## SbAlO3 [P4mm], at 2 gigapascals
HSE06@PBE results
theoretical smallest direct gap: 2.953 eV

## GaAl2PAs2 [I-4m2], (001) plane strained biaxially by +3%, remaining dimensions unchanged
r2SCAN results
theoretical smallest direct gap: 1.529 eV